r2SCAN+rVV10 gives monoclinic Sn2SI2 in C2/m, no. 12 a magnetic moment per atom of 0.00 μ_B/atom. r2SCAN+rVV10 predicts that trigonal YAgS2 in P-3m1, no. 164 has an average volume per atom of 21.2 Å³ per atom. PBEsol, fully quasi-harmonic gives monoclinic ScZr in C2/m, no. 12 a mean linear thermal expansion coefficient at 300 K (full QHA, PBEsol) of 7.1 ppm/K. PBEsol, quasi-harmonic to first order predicts that orthorhombic Sc2BN in Cmcm, no. 63 has a PBEsol coefficient of linear thermal expansion (CLTE) at 300 K, averaged over the three axes of 7.3 ppm/K, a DFT-PBEsol average linear TEC in the range 300–1000 K of 8.8 ppm/K and a GGA-PBEsol mean Grüneisen coefficient at 300 K of 1.35. DFT (r2SCAN) gives tetragonal NaMgIn2 in P4/nmm, no. 129 a calculated bandgap energy of 0.00 eV. r2SCAN+D4 gives rhombohedral GaSeBr4Cl3 in R3m, no. 160 a formation enthalpy of -0.63 eV atom⁻¹. hybrid DFT (HSE06) predicts that cubic Mn3As2 in Pn-3m, no. 224 has a calculated minimum vertical gap between the valence and conduction bands of 1.82 eV. DFT (r2SCAN) predicts that orthorhombic CaAl2 in Imma, no. 74 has a calculated bandgap energy of 0.00 eV.